Simulation summary

CdPbHg4Se2Te4 [C2] by hybrid DFT (HSE06) → formation energy -0.30 eV atom⁻¹
La2AgSb2O [C2/m] by SevenNet-0 (machine-learned potential) → formation energy -1.60 eV atom⁻¹